Simulation summary

[DD-PBE0 on HSE06 geometries] gallium mononitride, (Ca_Ga–Mn_Ga) defect complex, charge 0, spin 3/2, about Cs symmetry, nucleus: Ga with 4 N at 1.93 to 1.95 Å, 3.23 Å from the atom with the most spin, mean of 2 alike (remark: the isotropic part lacks core polarization): ⁶⁹Ga isotropic hyperfine coupling = 20.9 MHz, Ga-69 dipolar hyperfine constant A_dip (A∥ = A_iso + 2A_dip) = 1.78 MHz